compound & space group & method & mean Bader charge (Sc) [e] & mean Bader charge (Ni) [e] & mean Bader charge (P) [e] \\
\hline
Sc$_6$NiP$_2$ & P$\bar{6}$2m & r²SCAN & 1.27 & -3.13 & -2.26 \\